First-principles data

trigonal zinc silicon nitride (P3m1); DFT-PBEsol (remark: doubtful); static dielectric constant 10.6
monoclinic Ti₂GeO₆ (C2); rigid-ion Morse (force field) (remark: doubtful); volume 18.5 Å³ per atom